First-principles data

InNbO4 [P2/c], Lu substituting for Nb, 25% Lu; MS0; calculated largest E_g near the Fermi energy: 2.802 eV; calculated E_gap (HOMO-LUMO): 0.510 eV
titanite-type CaAlSiO4F, Al-site Ge (Ge_Al), 1/6 substitution; DFT (PBEsol); calculated largest E_g near the Fermi energy: 2.869 eV; calculated E_gap (HOMO-LUMO): 0.294 eV
La4CuO7 [C2/m], La-site Ba (Ba_La) (8-fold site), 1/12 substitution; r2SCAN meta-GGA; substitution energy E_sub: 3.38 eV
Ga3NPSb [C2], Sb-site Se (Se_Sb), 1/5 substitution; DFT (PBEsol) (remark: doubtful: it relaxed to a cell whose proportions differ from the given one's by over 8%); substitution energy E_sub: -1.13 eV
Y4OsBr4 [C2/c], Os-site Co (Co_Os), 1/4 substitution; HSE06 hybrid DFT; substitution energy E_sub: 1.37 eV
Ag3AsS4 [Pmn21], Cu substituting for As, 1 in 4; DFT-LDA (remark: doubtful: it includes the strain energy of another functional's geometry); substitution energy E_sub: 1.36 eV
CdZnGeO4 [Cmcm], neutral Zn vacancy (V_Zn), 28 atoms per supercell; r2SCAN meta-GGA; net magnetic moment of the simulation cell (spin only): 2 μB; maximum local spin moment: 0.369 μB
FeSi2 [P4/mmm], (101) surface, 4.8 Å film; PBEsol+DMFT; max. long-lived d moment (PM state): 0.246 μB; largest unscreened (instantaneous) d-shell local moment: 1.662 μB; mass enhancement m*/m: 1.342